{"formula": "In2O3 (Ia-3) at a substitutional Ti doping level of 1.9×10²¹/cm³ (6.25% of In positions)", "case": "ordered array of neutral impurities, 6 nearest-neighbor O, pure host's r2SCAN lattice, local symmetry 2, spin-orbit coupling neglected", "xc": "HSE06 on r2SCAN geometries", "remark": "this method missed its lab check; another form is close in energy, and other methods may prefer it", "Fermi level above the valence band edge [eV]": 4.158, "rise of the absorption edge [eV]": 1.597, "optical effective mass of the electrons [m_e]": 0.511, "unscreened plasma energy [eV]": 2.27}
{"formula": "diamond-structure Si (Fd-3m) in which Bi replaces 0.463% of the atoms (N_Bi = 2.3×10²⁰ cm⁻³)", "case": "regularly spaced neutral dopants, constrained to the pristine r2SCAN cell, no SO coupling", "xc": "r2SCAN", "remark": "the same calculation in HSE06 missed its lab check", "Fermi level above the valence band edge [eV]": 0.880, "optical effective mass of the electrons [m_e]": 0.325, "unscreened plasma energy [eV]": 0.987}
{"formula": "antimony-doped Si3Ge (P-4m2) containing 2.5×10²⁰ cm⁻³ of substitutional Sb_Si (0.694% of that sublattice)", "case": "ordered alloy, periodic array of neutral dopants, site beside 2 Si and 2 Ge, at the undoped r2SCAN lattice, site symmetry mm2, no spin-orbit coupling", "xc": "r2SCAN", "remark": "the same calculation in HSE06 missed its lab check; another form is close in energy, and other methods may prefer it; the sampled k-points may miss some valleys", "Fermi level above the valence band edge [eV]": 0.794, "optical effective mass of the electrons [m_e]": 0.432, "unscreened plasma energy [eV]": 0.895}
{"formula": "InAs (F-43m) at a substitutional S doping level of 5.6×10²⁰ cm⁻³ (As-site dopant fraction x = 3.12%)", "case": "ordered neutral dopants, r2SCAN+rVV10 lattice parameters of the pristine host, spin-orbit coupling neglected", "xc": "r2SCAN", "remark": "the same calculation in HSE06 missed its lab check; the sampled k-points may miss some valleys", "Fermi level above the valence band edge [eV]": 1.431, "rise of the absorption edge [eV]": 1.416, "optical effective mass of the electrons [m_e]": 0.243, "unscreened plasma energy [eV]": 1.78}